Computed values

## monoclinic HfO2 (space group P2_1/c, #14), As substitutional on O, in its lowest form at each charge
DD-r2SCAN results
remark: not checked against measurements
minimum eigenvalue of the elastic dipole tensor P(q = +1), electron chemical potential at the VBM (positive for a defect that expands the host): 5.8 eV
elastic dipole P_mid (intermediate eigenvalue, positive for outward expansion of the crystal), charge +1, EF = VBM: 14.5 eV
largest principal elastic dipole component, q = +1, Fermi level referenced to and set at the VBM (positive sign for lattice dilation): 23.5 eV

## 4H-SiC (space group P6_3mc, #186), B-B pair (B_Si–B_Si), in its lowest form at each charge
r2SCAN meta-GGA results
remark: the pair may not be bound; not checked against measurements
minimum eigenvalue of the elastic dipole tensor P(q = -2), electron chemical potential at the VBM (positive for a defect that expands the host): -20.2 eV
elastic dipole P_mid (intermediate eigenvalue, positive for outward expansion of the crystal), charge -2, EF = VBM: -19.7 eV
largest principal elastic dipole component, q = -2, Fermi level referenced to and set at the VBM (positive sign for lattice dilation): -11.0 eV